Calculated properties

## CrHfAs2 (P-3m1), biaxially strained by +2% in the (0001) plane
WC results
magnetic moment: 0.00 μB per atom

## CsCl-type RhIn (Pm-3m), -1.6% biaxial strain in the (110) plane
HISS results
density of electronic states g(E) within roughly 0.2 eV on either side of the Fermi level: 0.388 states/eV per atom
mean Fermi speed: 5.515 10⁵ m/s
E_strained − E_unstrained: 8.251 meV per atom
⟨σ_∥⟩ (tension positive): -5.080 GPa

## CsKCd2As2 (P-3m1)
DFT-PBEsol results
lowest q = 0 optical phonon frequency ν_opt (minus sign if imaginary): 38.88 cm-1

## W2RhC (P63/mmc)
AM05 results
calculated electronic band gap: 0.00 eV

## YVSe4 (I41/a)
DFT-PBEsol results
remark: doubtful: the cell is unstable against strain in DFT
c11: 94.71 GPa
c12: 55.87 GPa
c13: 50.72 GPa
c33: 83.49 GPa
c44: 11.33 GPa

## RbBaSrO6Br (R3m), in the RbBaSrO6I lattice
DFT-PBEsol results
remark: doubtful
mean high-frequency relative permittivity: 3.474
mean long-wavelength refractive index: 1.864

## beta-Ag2CdI4 (I-42m), biaxially strained by -1.2% in the (100) plane
HISS results
V/N: 38.9 Å^3/atom

## LaPtAs (I41md), +3% biaxial strain in the (110) plane
LDA+SOC results
calculated electronic band gap: 0.00 eV